Simulation summary

| Crystal | Case | Functional | Remark | Result |
|---|---|---|---|---|
| gaseous CoCl(CO) | name: carbonylchlorocobalt | binary-encounter-Bethe (BEB) theory on G0W0 levels//ωB97X-D3(BJ) | not checked against measurements | peak total electron-impact ionization cross section 9.98 Å²; electron energy at the peak of the ionization cross section 94 eV |
| gaseous Mg(EtCp)2 | name: bis(ethylcyclopentadienyl)magnesium | binary-encounter-Bethe (BEB) theory on G0W0 levels//ωB97X-D3(BJ) | this method missed its lab check | peak total electron-impact ionization cross section 38.8 Å² |
| gaseous 1,2,4,5-C6H2F4 | name: 1,2,4,5-tetrafluorobenzene | binary-encounter-Bethe (BEB) theory on G0W0 levels//ωB97X-D3(BJ) | this method missed its lab check | peak total electron-impact ionization cross section 15.3 Å² |
| gaseous H3PO4 | name: phosphoric acid | binary-encounter-Bethe (BEB) theory on G0W0 levels//ωB97X-D3(BJ) | this method missed its lab check | peak total electron-impact ionization cross section 9.81 Å² |
| gaseous TiMeCl2 | name: dichloro(methyl)titanium | binary-encounter-Bethe (BEB) theory on G0W0 levels//ωB97X-D3(BJ) | not checked against measurements | peak total electron-impact ionization cross section 13.8 Å²; electron energy at the peak of the ionization cross section 70 eV |
| gaseous GeMe2F2 | name: difluorodimethylgermane | binary-encounter-Bethe (BEB) theory on G0W0 levels//ωB97X-D3(BJ) | this method missed its lab check | peak total electron-impact ionization cross section 11.0 Å² |
| gaseous IrF(CO)3 | name: tricarbonylfluoroiridium | binary-encounter-Bethe (BEB) theory on G0W0 levels//ωB97X-D3(BJ) | not checked against measurements | peak total electron-impact ionization cross section 16.1 Å²; electron energy at the peak of the ionization cross section 90 eV |
| gaseous W(C2H4)(CO)5 | name: pentacarbonyl(ethylene)tungsten | binary-encounter-Bethe (BEB) theory on G0W0 levels//ωB97X-D3(BJ) | not checked against measurements | peak total electron-impact ionization cross section 26.9 Å²; electron energy at the peak of the ionization cross section 82 eV |
| gaseous WHF5 | name: pentafluorohydridotungsten | binary-encounter-Bethe (BEB) theory on G0W0 levels//ωB97X-D3(BJ) | not checked against measurements | peak total electron-impact ionization cross section 10.2 Å²; electron energy at the peak of the ionization cross section 114 eV |
| gaseous BH2(OEt) | name: ethoxyborane | binary-encounter-Bethe (BEB) theory on Hartree-Fock orbitals with an ωB97M-V threshold | this method missed its lab check | peak total electron-impact ionization cross section 9.02 Å² |
| gaseous NbCl4(NHMe) | name: tetrachloro(methylamido)niobium | binary-encounter-Bethe (BEB) theory on G0W0 levels//ωB97X-D3(BJ) | not checked against measurements | peak total electron-impact ionization cross section 23.8 Å²; electron energy at the peak of the ionization cross section 70 eV |
| gaseous SnF(NH2) | name: amidofluorotin | binary-encounter-Bethe (BEB) theory on Hartree-Fock orbitals with an ωB97M-V threshold | this method missed its lab check | peak total electron-impact ionization cross section 7.29 Å² |
| gaseous Ir(EtCp)(cod) | name: (1,5-cyclooctadiene)(ethylcyclopentadienyl)iridium | binary-encounter-Bethe (BEB) theory on G0W0 levels//ωB97X-D3(BJ) | not checked against measurements | peak total electron-impact ionization cross section 49.2 Å²; electron energy at the peak of the ionization cross section 70 eV |
| gaseous ZnEt(nBu) | name: butyl(ethyl)zinc | binary-encounter-Bethe (BEB) theory on Hartree-Fock orbitals with an ωB97M-V threshold | this method missed its lab check | peak total electron-impact ionization cross section 19.3 Å² |
| gaseous C2H5Cl | name: chloroethane | binary-encounter-Bethe (BEB) theory on G0W0 levels//ωB97X-D3(BJ) | this method missed its lab check | peak total electron-impact ionization cross section 9.40 Å² |
| gaseous IrS2 | name: iridium disulfide | binary-encounter-Bethe (BEB) theory on G0W0 levels//ωB97X-D3(BJ) | not checked against measurements; spin-contaminated | peak total electron-impact ionization cross section 14.1 Å²; electron energy at the peak of the ionization cross section 64 eV |